DFT results

Compound; Symmetry; Case; Theory; Result
rhombohedral ScKS2; R-3m, #166; -; G0W0 from r2SCAN, before the exciton; calculated G₀W₀ quasiparticle gap (excitonic effects neglected) 3.55 eV
orthorhombic FeMn2Cl6; Pnnm, #58; -; r2SCAN+U+rVV10; formation energy from the elements -1.48 eV atom⁻¹
rhombohedral NiCeF6; R-3, #148; -; r2SCAN+U; bulk elastic modulus 13 GPa
PaN2; Fddd; -; DFT-PBEsol; formation energy from the elements -1.50 eV atom⁻¹
AgTe; Cmcm; -; DFT-r2SCAN; formation energy from the elements 0.03 eV atom⁻¹
monoclinic NaSi2BO6; C2, #5; gap: HSE06, wavelength: 589, thickness: 500; an independent-particle absorption spectrum (r2SCAN, shifted to HSE06's gap); "calculated offset of the absorption edge above Eg 1.31 eV; polarization-dependent absorption edge shift 0.35 eV; abs. coeff. (589 nm) 0.00 per μm; photovoltaic efficiency limit for an absorber thickness of 500 nm 0.0 %; index of refraction at 589 nm 1.53; optical birefringence at 589 nm 0.008"
tetragonal RbF2; I4/mmm, #139; -; PBE0; calculated bandgap energy 4.77 eV
tetragonal PtMg2; I4/mcm, #140; -; DFT-r2SCAN; bulk elastic modulus 76 GPa
CrVO3F; P1; -; r2SCAN+U; volume per atom 10.3 Å³ per atom
tetragonal MnTl2Se4; I-42d, #122; -; a learned potential, which relaxed it where DFT didn't; "MLIP-relaxed volume 28.47 Å³ per atom; E_form (relaxed and evaluated with an ML potential) -0.324 eV atom⁻¹; energy above the convex hull after relaxation with a machine-learned potential alone 155 meV/atom"
Li2YScO4; P4122; -; DFT-HSE06; calculated bandgap energy 6.04 eV
cubic WGdBaKO6; F-43m, #216; -; r2SCAN+rVV10; "shear modulus G 79 GPa; tensile modulus 200 GPa"